Calculated properties

1. AsNbPTa [Cm]: PET-MAD-S 1.6 (machine-learned potential) enthalpy of formation -0.89 eV per atom
2. Hf<sub>2</sub>S<sub>4</sub>SnTe<sub>2</sub> [P3m1]: HSE06+D3(BJ) (remark: doubtful: it includes the strain energy of another functional's geometry) enthalpy of formation -1.15 eV per atom